First-principles data

RPBE on r²SCAN geometries gives the recoil ejection of Si(OH) from the surface of Si(100)-(2×1), with one OH and one H on each dimer, and every OH on the same side of the row (COM kick to Si(OH) along the outward normal, 3 Si-Si bonds to slab, group's Si at depth 2.04 Å from topmost atom, A_cell = 1.18 nm², T = 0 K) (remark: the same calculation in r2SCAN missed its lab check on differences between elements' cohesive energies) a frozen-atom removal energy (to take neutral Si(OH) far away with every atom frozen) of 5.57 eV.
PBEsol ΔSCF on r²SCAN geometries predicts that interstitial H next to interstitial O in alpha-quartz SiO2 in P3221 (charge -1, atom: O with 1 H at 0.96 Å and 1 Si at 1.68 Å, part of the defect) (remark: such values missed their lab check) has a core-level O 1s binding-energy shift (relative to the perfect crystal) of -2.06 eV.
LAK on r²SCAN geometries gives an O atom (bonded to 2 In, 1 Ga and 1 Zn at 1.91 to 2.20 Å) in amorphous In-Ga-Zn oxide (In:Ga:Zn = 2:1:1) (defect-free, quenched sample 1) (remark: such values missed their lab check; a learned potential made the glass; the sign means little, as η is near 1) a quadrupole coupling C_Q of ¹⁷O of 1.12 MHz.
LAK on r²SCAN geometries gives an O atom (bonded to 1 In and 3 Ga; to 1 In and 2 Ga without the defect; 2.81 Å from the defect) at an O vacancy holding one H (charge -1; as H on metal; the missing O was bonded to 2 In, 1 Ga and 1 Zn; nearest metals Zn at 2.1 Å, Ga at 2.2 Å, In at 2.6 Å, Ga at 3.2 Å and In at 3.2 Å) in underdense amorphous InGaZnO₄ of density 4.75 g/cm³ (remark: such values missed their lab check; a learned potential made the glass; it may ionize in a larger cell; metals trap two of the electrons, and in HSE06 such forms are almost never as stable as charge +1; includes a lasting rearrangement of the glass) a quadrupole coupling C_Q of ¹⁷O of 2.52 MHz.
transition-state theory on ωB97M-V//r²SCAN+rVV10 predicts that the reaction Si2H6(g) → Si2H5* + H* (dissociative adsorption) at the two atoms of one dimer (bare Ge and bare Ge) on H-terminated Si(001)-(2×1) except at the reaction site (A = 2.36 nm² per surface cell) (remark: r2SCAN+rVV10 missed its lab check on barriers) has a log10 of the rate constant of crossing the barrier in s⁻¹ (from the adsorbed state, 800 °C) of 9.4 and a log10 of the rate constant of crossing the barrier in s⁻¹ (from the adsorbed state, 1000 °C) of 9.8.
ωB97X-D3(BJ) gives gaseous SiHF2I⁻ (doublet, anion of: difluoroiodosilane) a zero-point energy of 0.373 eV, a lowest harmonic wavenumber of 108 cm-1 and a highest harmonic wavenumber of 2110 cm-1.
optB88-vdW//rev-vdW-DF2 gives iodine transfer from adsorbed SiI₃N(C(CH₃)(NCH₃))(CH₃) to the Si-terminated (111) face of NiSi₂ (forming SiI₂N(C(CH₃)(NCH₃))(CH₃)* + I*) (remark: the same calculation in rev-vdW-DF2 missed its lab check; a lower, chelated state may have been missed; the top lies below the separated reactants or products) an activation barrier from the adsorbed reactant of -0.01 eV.
As measured, Mo (Im-3m) has a mean surface energy of 1.96 J/m² (solid-vapor, at the melting point). r²SCAN+rVV10 on rescaled PBEsol geometries gives a (901) slab of Mo in Im3̄m, cubic (miscut from (100), without reconstruction) (remark: not checked against measurements) a surface energy of 3.83 J/m2.